clean (-111) face of ZrO2 in the monoclinic phase, surface Zr atom (bonded to 6 O, and to 2 Br of the adsorbate; 1.3 Å below the adsorbate-free surface's top heavy atom) beside reacted Br2 (split into Br (on Zr) and Br (on O and Zr)), coverage 0.75 per nm²
functional: PBEsol ΔSCF on r2SCAN+rVV10 geometries
remark: its lab check passed, but had no case like this; other products may be lower; less sure for a transition metal in a compound
core-level Zr 3d5/2 binding-energy shift (relative to the substrate's own line): 0.01 eV